amorphous In-Ga mixed oxide with a molar In-to-Ga ratio of 1:1, O atom (bonded to 2 In and 1 Ga; 2.56 Å from the defect) at interstitial H (charge -1; as H on metal; nearest metals In at 1.9 Å, In at 2.0 Å, Ga at 2.6 Å, In at 2.9 Å and Ga at 3.4 Å); LAK on r²SCAN geometries (remark: such values missed their lab check; a learned potential made the glass; usually not the lowest form at this charge; includes a lasting rearrangement of the glass); ¹⁷O C_Q: 5.24 MHz
gas-phase reaction TiCl3(OAc) → TiCl3 + OAc; a collision-limit estimate on ωB97M(2)//PBE0-D3(BJ) (remark: not checked against measurements); log10(k∞,max/s⁻¹) at 200 °C: -24.9; log10(k∞,max/s⁻¹) at 300 °C: -17.2; log10(k∞,max/s⁻¹) at 400 °C: -11.8
P-substituted SnO2 (P42/mnm, Sn-site dopant fraction x = 4.17%, N_P = 1.1×10²¹ cm⁻³), periodic array of neutral dopants, at the undoped r2SCAN lattice, no spin-orbit coupling; TASK on r²SCAN geometries (remark: the same calculation in HSE06 missed its lab check); c-axis optical effective mass of the undoped host at the same electron density in the rigid-band approximation: 0.366 m0; conductivity effective mass perpendicular to c (pristine host, rigid-band model, same electron density): 0.442 m0
lead tantalum sulfide (PbTaS2) (P63/mmc, hexagonal), r2SCAN structure; LAK; product of bulk resistivity and electron mean free path for current along a, with constant mean free path: 16.9 ×10⁻¹⁶ Ω m²; resistivity–mean free path product for transport along c, constant-λ approximation: 47.3 ×10⁻¹⁶ Ω m²; ρλ product (constant mean free path, from the direction-averaged conductivity): 21.5 ×10⁻¹⁶ Ω m²
single Ir atom on unsupported 1H-phase TaS2 monolayer with one substitutional O at an upper-face S site; RPBE on rev-vdW-DF2 geometries (remark: the same calculation in r2SCAN+rVV10 missed its lab check); binding strength at the deepest site, measured from the isolated atom (positive if bound): 5.79 eV; energy at the penetration transition state, referenced to the free atom: -2.49 eV; lowest-energy-site energy with respect to an adatom on the pristine monolayer: -1.31 eV; transition-state energy of through-layer migration, adatom on the pristine layer as reference: 1.99 eV
gaseous SiMe2Br2⁺, doublet, cation of: dibromodimethylsilane; ωB97X-D3(BJ); Si–C distance (center to ligand): 1.828 Å; Si–Br distance (center to ligand): 2.271 Å; angle Br-Si-Br: 78 degrees; angle Br-Si-C: 112 degrees; angle C-Si-C: 122 degrees
zinc-blende AlP, Na_i; r²SCAN with HSE06 band edges (remark: a lower state may be missing); highest stable defect charge state: 1 e; minimum stable charge state: 0.00 e
gas-phase dissociative electron attachment e⁻ + HfF4(OMe2) → HfF3(OMe2) + F⁻; r²SCAN-D4//ωB97X-D3(BJ) (remark: not checked against measurements); E_th (thermochemical, 0 K): 3.70 eV